Calculated properties

At the TASK level, B20 RhSi in P213 (remark: not checked against measurements) shows a SF, summed over both spins of 3.97 Å⁻², a ⟨vF⟩ of 3.58 ×10⁵ m/s and a N(EF) of 0.117 states/(eV atom).
According to harmonic transition-state theory on optB88-vdW//rev-vdW-DF2, the reaction Al(CH3)3Cl* → Al(CH3)3* + Cl* on Al/Rh-terminated RhAl(110) (remark: the same calculation in rev-vdW-DF2 missed its lab check on barriers) has a 300 °C reverse rate constant per site at unit coverages, log10(k/s⁻¹) of 6.7.
At the HSE06 level, interstitial Fe (Fe_i) in low quartz (SiO2) (net spin moment: 3 μB for charge +1, 4 μB for charge 0, metastable defect configuration for charge +1) (remark: one vibration describes it poorly; from an extrapolated curve; such values missed their lab check) shows a SHR in charge state 0, from the geometry of charge state +1 of 110.
At the HSE06 on r²SCAN geometries level, an O atom (bonded to 2 In, 1 Ga and 1 Zn; to 1 In, 1 Ga and 1 Zn without the defect; 3.11 Å from the defect) at an O vacancy holding one H (charge +1; as H on metal; the missing O was bonded to 2 In and 1 Ga; nearest metals In at 2.0 Å, In at 2.2 Å, Ga at 2.9 Å, Ga at 3.1 Å and Zn at 3.2 Å) in amorphous InGaZnO4 with a low mass density of 5.53 g cm⁻³ (remark: such values missed their lab check; a learned potential made the glass) shows an electric quadrupole coupling constant C_Q of the O-17 nucleus of 5.09 MHz.
According to optB88-vdW//rev-vdW-DF2, HF on the (0001) surface of ruthenium precovered with 9.8 fluorine atoms per nm² (slab cell with a surface area of 1.02 nm²) (remark: the same calculation in rev-vdW-DF2 missed its lab check on clean surfaces; an adsorbed state may be short-lived; it binds differently on the clean surface) has a change in adsorbate binding energy from the clean surface (positive = weakened, negative = strengthened) of -0.53 eV.
According to LAK on r²SCAN geometries, an O atom (neighbours Ga at 1.91 Å (which has 4 O), Zn at 1.99 Å (5 O), Ga at 2.02 Å (5 O), Zn at 2.14 Å (4 O); 2.33 Å from the defect) at an O vacancy holding two H (charge +1; as two H on metals; the missing O was bonded to 3 Ga and 1 Zn; nearest metals Ga at 1.8 Å, Ga at 2.0 Å, Ga at 2.4 Å, Zn at 2.5 Å and Ga at 3.5 Å) in amorphous indium gallium zinc oxide with an atomic ratio of In:Ga:Zn = 1:4:1 (remark: a learned potential made the glass; the structure isn't a minimum in HSE06; this form is never the stable one in HSE06) has a ¹⁷O isotropic hfcc of -57.6 MHz, a smallest-magnitude ¹⁷O A-tensor principal component of -37.9 MHz, a principal ¹⁷O HFCC (middle in magnitude) of -38.0 MHz and a largest-magnitude principal value of the ¹⁷O hyperfine tensor of -96.8 MHz.
According to HSE06-D3(BJ)//r²SCAN+rVV10, the etch step *InF2 + *O + HF(g) + HF(g) → *InF2-F + *O-H + HF(g) (HF splitting its H-F bond over InF2 and O, with a second HF as the proton's relay) on fluorinated cubic bixbyite In2O3(111) (bridging F: 3.4 nm⁻²) (A_cell = 1.78 nm²) (remark: not checked against measurements) has a pre-reaction coadsorption energy of the two molecules (negative values indicate binding) of -1.61 eV, an energy of reaction for infinitely separated reactants and products of -1.02 eV, an energy of the adsorbed products relative to the separated reactants of -1.68 eV and an energy required to desorb the volatile reaction product of 0.65 eV.
According to r²SCAN+rVV10 on rev-vdW-DF2 geometries, an ordered monolayer of the alkyne C20H38 (Si-H* + R-C≡CH → Si-CH=CHR*, R = octadecyl) on H-capped Si(111) (every first-layer Si bearing a single H) (areal density 3.91 nm⁻², 2-molecule supercell) (remark: this kind of calculation missed its lab check; such changes were mostly too negative) has a vacuum level shift ΔE_vac on coating, excluding band bending of -1.00 eV.
At the B2GP-PLYP-D3(BJ)//ωB97X-D3(BJ) level, the gas-phase dissociation GeMe3(NC4H8) → GeMe2(NC4H8) + CH3 (ligand: pyrrolidino) (remark: not checked against measurements) shows a BDE at 0 K of 3.26 eV.
At the rev-vdW-DF2//r²SCAN+rVV10 level, the etch step (*Ge)2GeCl2 + HCl(g) → (*Ge)GeCl3 + *GeH (HCl breaking the Ge-Ge back bond; once the site has reacted with 1 Cl2) on (100)-(2×1) Si0.5Ge0.5 with one Cl on each dimer atom (at a site where one Ge atom starts bonded to Cl at 2.14, Cl at 2.25, Ge at 2.43, Ge at 2.53 Å, 1.22 nm² cell) (remark: not checked against measurements; includes the strain of a crowded layer; one random arrangement of the alloy) shows a binding energy of the reactant on the surface before reaction (negative if bound) of -0.30 eV and a reaction energy from the separated reactants to the product of -0.55 eV.
According to r2SCAN, an In atom (bonded to 6 O; 3.37 Å from the defect) at interstitial H (charge -1; as a hydroxyl; nearest metals Ga at 2.5 Å, Ga at 2.7 Å, In at 2.8 Å, In at 3.0 Å and Ga at 3.2 Å) in amorphous indium gallium zinc oxide with an atomic ratio of In:Ga:Zn = 2:3:1 (remark: such values missed their lab check, which had only other elements; a learned potential made the glass; it may ionize in a larger cell; metals trap two of the electrons, and in HSE06 such forms are almost never as stable as charge +1) has a ¹¹⁵In C_Q of -229 MHz and a η (EFG) of 0.21.
According to PBEsol ΔSCF on r²SCAN+rVV10 geometries, a C atom (in CH3; bonded to 3 H, and to O of the surface) of reacted AlMe2(OiPr) (split into C4H10AlO (on Ir and O) and CH3 (on O)) on Ir(111), with a quarter layer of O in fcc hollows (2×2) (coverage 0.98 per nm²) (remark: its lab check passed, but had no case like this; other products may be lower) has a C 1s core-level binding energy (CLBE, Fermi-level reference, aligned to one measured peak) of 285.50 eV.